Simulation summary

1. IrSr4O6 (space group No. 167), substitutional Rh impurity at the Ir site, 1 out of 4: mTASK net spin magnetic moment per cell 4 μB, maximum local spin moment 0.894 μB
2. CuK4RbO2Se (space group No. 123), neutral Rb vacancy, supercell of 36 atoms: TASK net spin magnetic moment per cell 0.999 μB, maximum local spin moment 0.139 μB